Computed values

1. GaAs0.4375P0.5625/GaAs on GaAs(001): HSE06 + spin-orbit coupling electron barrier from the first layer into the second -0.255 eV, hole barrier from the first layer into the second -0.152 eV, calculated first layer's gap 1.711 eV, calculated second layer's gap 1.304 eV
2. ZnSe/MgSSe (Se fraction 0.0625) heterostructure, (110) orientation, at the in-plane lattice constant of Hg0.0625Mg0.9375S: HSE06 + spin-orbit coupling electron barrier from the first layer into the second 0.577 eV, hole barrier from the first layer into the second 1.462 eV, calculated first layer's gap 2.298 eV, calculated second layer's gap 4.337 eV
3. AlAs/AlGaAs (Al fraction 0.75) heterostructure, (001) orientation, at the in-plane lattice constant of Al0.25Ga0.75As: HSE06 + spin-orbit coupling electron barrier from the first layer into the second 0.142 eV, hole barrier from the first layer into the second -0.152 eV, calculated first layer's gap 1.977 eV, calculated second layer's gap 1.967 eV
4. In0.4375Ga0.5625As0.0625P0.9375/GaAs0.8125P0.1875 on GaP0.9375Sb0.0625(001): HSE06 + spin-orbit coupling electron barrier from the first layer into the second 0.089 eV, hole barrier from the first layer into the second -0.342 eV, calculated first layer's gap 1.926 eV, calculated second layer's gap 1.673 eV
5. Zn0.6875Mg0.3125S0.125Te0.875/In0.125Al0.5Ga0.375Sb on GaSb(110): HSE06 + spin-orbit coupling (remark: this method failed a lab check: barrier for electrons) electron barrier from the first layer into the second -0.088 eV
6. AlAsSb (Sb fraction 0.5)/GaAsSb (Sb fraction 0.6875) heterostructure, (001) orientation, at the in-plane lattice constant of InP: HSE06 + spin-orbit coupling electron barrier from the first layer into the second -0.262 eV, hole barrier from the first layer into the second -0.652 eV, calculated first layer's gap 1.566 eV, calculated second layer's gap 0.652 eV
7. MgS/ZnSe heterostructure, (001) orientation, at the in-plane lattice constant of ZnS0.25Se0.75: HSE06 + spin-orbit coupling electron barrier from the first layer into the second -0.530 eV, hole barrier from the first layer into the second -1.702 eV, calculated first layer's gap 4.562 eV, calculated second layer's gap 2.330 eV
8. In0.6875Al0.3125As/Al0.875Ga0.125As0.6875Sb0.3125 on InP(001): HSE06 + spin-orbit coupling electron barrier from the first layer into the second 0.581 eV, hole barrier from the first layer into the second -0.063 eV, calculated first layer's gap 1.003 eV, calculated second layer's gap 1.521 eV
9. GaAsSb (Sb fraction 0.875)/InGaSb (In fraction 0.25) heterostructure, (001) orientation, at the in-plane lattice constant of GaSb: HSE06 + spin-orbit coupling electron barrier from the first layer into the second 0.056 eV, hole barrier from the first layer into the second -0.094 eV, calculated first layer's gap 0.438 eV, calculated second layer's gap 0.400 eV
10. In0.0625Al0.75Ga0.1875N/GaN heterostructure, (0001) orientation, at the in-plane lattice constant of GaN: HSE06 + spin-orbit coupling electron barrier from the first layer into the second -0.698 eV, calculated first layer's gap 4.361 eV, calculated second layer's gap 3.223 eV
11. AlGaSb (Al fraction 0.25)/GaSb heterostructure, (001) orientation, at the in-plane lattice constant of GaSb: HSE06 + spin-orbit coupling electron barrier from the first layer into the second -0.178 eV, hole barrier from the first layer into the second -0.113 eV, calculated first layer's gap 0.880 eV, calculated second layer's gap 0.589 eV
12. InAs0.125P0.875/In0.5Ga0.5As on InAs0.125P0.875(001): HSE06 + spin-orbit coupling electron barrier from the first layer into the second -0.239 eV, hole barrier from the first layer into the second -0.383 eV, calculated first layer's gap 1.227 eV, calculated second layer's gap 0.604 eV
13. CaSn0.5Ti0.5O3/Ba0.5Sr0.5GeO3 on CaSn0.5Ti0.5O3(001): a dielectric-dependent hybrid + spin-orbit coupling (remark: this method failed a lab check: barrier for electrons) electron barrier from the first layer into the second -3.292 eV
14. SrHf0.75Ti0.25O3/KTaO3 on SrZrO3(001): a dielectric-dependent hybrid + spin-orbit coupling (remark: this method failed a lab check: barrier for electrons) electron barrier from the first layer into the second -0.979 eV
15. Ge/AlGaAs (Al fraction 0.6875) heterostructure, (110) orientation, at the in-plane lattice constant of GaAs: HSE06 + spin-orbit coupling (remark: this method failed a lab check: barrier for electrons) electron barrier from the first layer into the second 0.195 eV
16. AlGaAs (Al fraction 0.625)/GaAsP (P fraction 0.1875) heterostructure, (001) orientation, at the in-plane lattice constant of GaAs: HSE06 + spin-orbit coupling electron barrier from the first layer into the second -0.192 eV, hole barrier from the first layer into the second -0.303 eV, calculated first layer's gap 1.955 eV, calculated second layer's gap 1.459 eV
17. PbSnO3/PbTiO3 heterostructure, (001) orientation, at the in-plane lattice constant of GdScO3: a dielectric-dependent hybrid + spin-orbit coupling (remark: this method failed a lab check: barrier for electrons) electron barrier from the first layer into the second -0.275 eV
18. GaAs/Si0.03125Ge0.90625Sn0.0625 heterostructure, (110) orientation, at the in-plane lattice constant of Ge: HSE06 + spin-orbit coupling (remark: this method failed a lab check: barrier for electrons) electron barrier from the first layer into the second -0.084 eV
19. β-Al1.25In0.5Ga0.25O3/β-Al1.25Ga0.75O3 on β-Al0.25Ga1.75O3(001): a dielectric-dependent hybrid + spin-orbit coupling electron barrier from the first layer into the second 0.643 eV, calculated first layer's gap 5.601 eV, calculated second layer's gap 6.407 eV
20. AlGaAs (Al fraction 0.8125)/InGaP (In fraction 0.4375) heterostructure, (001) orientation, at the in-plane lattice constant of GaAs: HSE06 + spin-orbit coupling electron barrier from the first layer into the second -0.021 eV, hole barrier from the first layer into the second 0.009 eV, calculated first layer's gap 1.967 eV, calculated second layer's gap 1.955 eV
21. LaScO3/KTa0.5Sb0.5O3 on KTa0.5Sb0.5O3(001): a dielectric-dependent hybrid + spin-orbit coupling (remark: this method failed a lab check: barrier for electrons) electron barrier from the first layer into the second -1.651 eV
22. ZnMgS (Zn fraction 0.25)/Zn0.9375Cd0.0625S0.4375Se0.5625 heterostructure, (001) orientation, at the in-plane lattice constant of Zn0.25Mg0.75S: HSE06 + spin-orbit coupling electron barrier from the first layer into the second -0.364 eV, hole barrier from the first layer into the second -1.191 eV, calculated first layer's gap 4.131 eV, calculated second layer's gap 2.576 eV
23. In0.125Ga0.875Sb/InAs on GaSb(001): HSE06 + spin-orbit coupling electron barrier from the first layer into the second -0.807 eV, hole barrier from the first layer into the second 0.616 eV, calculated first layer's gap 0.453 eV, calculated second layer's gap 0.263 eV
24. BaZr0.5Ti0.5O3/Ba0.5Pb0.5HfO3 on PrScO3(001): a dielectric-dependent hybrid + spin-orbit coupling (remark: this method failed a lab check: barrier for electrons) electron barrier from the first layer into the second 0.436 eV